Simulation summary

zinc-blende GaP [F-43m], Te on P's site next to a vacancy of Ga, in its lowest form at each charge
functional: HSE06
remark: not checked against measurements
min eig(Pij), elastic dipole tensor, q = -1, EF − E_VBM = 0 (positive for expansion): -2.9 eV
middle eigenvalue of the elastic dipole tensor, charge state -1, EF at the valence band maximum (positive for lattice expansion): 1.0 eV
maximum principal elastic dipole, charge -1, EF − E_VBM = 0 (positive for expansion): 3.6 eV

the reaction Ru(CH3)Cp(CO)2* → Ru(cyclo[CCHCHCHCH])(CH3)(CO)2* + H* on Ru(0001) precovered with 10.1 H per nm², 1.59 nm² cell
functional: harmonic transition-state theory on r²SCAN+rVV10//rev-vdW-DF2
remark: the same calculation in rev-vdW-DF2 missed its lab check on clean surfaces' barriers; the search may have missed a lower arrangement of the layer; may be too fast, as any rise to the separated fragments isn't counted
log10 of the forward rate constant in s⁻¹ at 200 °C: 9.7
log10 of the forward rate constant in s⁻¹ at 300 °C: 10.3
log10 of the forward rate constant in s⁻¹ at 400 °C: 10.7
log10 of the reactive sticking coefficient at 300 °C, neglecting site blocking by the layer: 0.0

hydroxylated wurtzite ZnO(10-10), with 3.0 terminal OH, 3.0 bridging OH and 3.0 H2O per nm², surface Zn atom (bonded to 4 O, and to 2 O of the adsorbate; 1.2 Å below the adsorbate-free surface's top heavy atom) beside reacted acetylacetone (enol) (split into C5H7O2 (on Zn) and H (on O)), coverage 0.75 per nm²
functional: HSE06 ΔSCF on r²SCAN+rVV10 geometries
remark: its calibration, in a metal, may not carry over; other products may be lower
Zn 2p3/2 BE (vs. E_vac of the adsorbate-free surface, one-point calibration to experiment): 1025.95 eV

polar orthorhombic (Pca21) HfO2 with Ti on 6.25% of the cation sites, (001) film at +2% biaxial strain, one quasi-random Hf30Ti2O64 cell, uniform polarization reversal with the polar and spacer layers swapping roles
functional: r²SCAN+rVV10
remark: not checked against measurements
energy difference between the reversed and initial states at fixed dopant positions: 0.0 meV per formula unit
Ps along c (ΔP/2): 43.4 μC/cm2

TiSi2(131) surface step HCO(ad) → CH(ad) + O(ad) (Strukturbericht C54, Si/Ti-terminated, cell edges a < b < c)
functional: harmonic transition-state theory on rev-vdW-DF2
remark: this method missed its lab check on barriers
log10 of the forward rate constant in s⁻¹ at 200 °C: 4.1
log10 of the forward rate constant in s⁻¹ at 300 °C: 5.7
log10 of the forward rate constant in s⁻¹ at 400 °C: 6.8
log10 of the reverse rate constant in s⁻¹ at 300 °C, per site at unit coverages: -7.6

tetragonal SrTiO3 [I4/mcm], Mn on Ti's site, charge -2, spin 5/2, about Ci symmetry, nucleus: Mn with 6 O at 2.08 to 2.09 Å, part of the defect and with the most spin
functional: DD-PBE0 on HSE06 geometries
remark: some of the distortion may be the host's own
Voronoi atomic spin population ρ: 4.449 electrons

amorphous HfO2 film on amorphous InGaZn4O7, Ga atom (bonded to 3 O at 1.84 to 1.97 Å; 1.5 Å from the defect's centre; 3.8 Å into the amorphous InGaZn4O7 from the interface) at an O vacancy (charge 0; 2.7 Å into the amorphous InGaZn4O7 from the interface) in a stack
functional: HSE06
remark: one small model of the interface
IAO partial charge on Ga in the ground state: 0.26 e

ZrO2 (Pca2₁), (101) film at -3% in-plane biaxial strain, single-domain switching, cross-plane oxygen motion through Pbcm
functional: r2SCAN
remark: not checked against measurements
switching barrier Eb: 106.8 meV per formula unit
Ps along c (ΔP/2): 64.9 μC/cm2